DFT results

Compound  System  Method  Remark  Result
amorphous SiO2 surface model (OH coverage = 4.1 nm⁻²)  band of the Si-O stretch of OH bonded to Si (the 3rd highest in wavenumber of 3 such; 2 modes per cell) at the reacting site after the step O-SiHCl2* + H2O → O-SiHCl(OH)* + HCl (earlier: SiHCl3 binds at O-H and loses Cl as HCl), supercell cross-section 1.5 nm²  r2SCAN+rVV10  such values missed their lab check in r2SCAN+rVV10; one small patch, and a learned potential made the glass; the product may have lower forms  harmonic frequency ω of the band's lowest-frequency mode 908 cm^-1; maximum harmonic wavenumber among the band's modes 941 cm^-1; band position in the harmonic approximation with the electric vector perpendicular to the surface 911 cm^-1; harmonic IR band position for light polarized parallel to the surface 922 cm^-1
Si(100)-(2×1) surface made up of H–Si–Si–NH2 dimers with all NH2 groups on one side of the row  band of the Si-N stretch of NH2 bonded to Si (2 modes per cell) at the reacting site before the step N-H* + Hf(NEtMe)4 → N-Hf(NEtMe)3* + HNEtMe, supercell cross-section 1.2 nm²  r2SCAN+rVV10  -  harmonic frequency ω of the band's lowest-frequency mode 799 cm^-1; maximum harmonic wavenumber among the band's modes 811 cm^-1